H_i in amorphous InGaZnO4 with a low mass density of 5.53 g/cm³
functional: HSE06 + transition-state theory with r²SCAN prefactors
remark: a learned potential made the glass; the activation energy is too high, to judge by measurements
standard deviation over samples of the activation energy of the defect's diffusivity (charge +1, 100 to 400 °C): 0.11 eV